Computed values

1. a free-standing (101) film of 5 cation layers cut from tetragonal (P42/nmc) Hf0.5Zr0.5O2, indexed on a 3.6 × 3.6 × 5.2 Å cell, Hf and Zr in alternate planes, bare: one-shot HSE06 on r2SCAN+rVV10 orbitals and geometries (remark: not checked against measurements; it may have no barrier to the lower form; only metastable) surface energy (mean of both faces) 1.18 J/m², energy relative to the bulk monoclinic (P21/c) phase 457.9 meV per cation
2. freestanding (110)-oriented rutile GeO2 (P42/mnm) film 4 cation layers thick, (2×1) cell, 2 NH3(ads)/36 Å² on each side: LDA on r2SCAN+rVV10 geometries (remark: not checked against measurements) surface energy (mean of both faces, relative to the crystal and free NH3 at 0 K) -0.40 J/m², energy relative to the bulk rutile (P42/mnm) phase and free NH3 at 0 K -112.5 meV per cation, energy change from the bare film (per NH3 taken up, negative if favorable) -1.876 eV
3. freestanding (111)-oriented nonpolar Pbcn HfO2 thin film with a thickness of 2 cation layers, indices based on a 4.9 × 5.7 × 5.2 Å unit cell, bare surfaces: r2SCAN on r2SCAN+rVV10 geometries (remark: not checked against measurements; it may have no barrier to the lower form; only metastable) surface energy (mean of both faces) 1.46 J/m², energy relative to the bulk monoclinic (P21/c) phase 1190.6 meV per cation, magnitude of the difference between its faces' vacuum levels 0.00 eV